DFT results

| crystal | functional | remark | segregation energy from the same defect in bulk Al3Sc (negative if bound) [eV] |
|---|---|---|---|
| diffusion of the Al vacancy along the Σ11 (113)[1-10] symmetric tilt grain boundary in L12 Al3Sc | r²SCAN | not checked against measurements | -0.01 |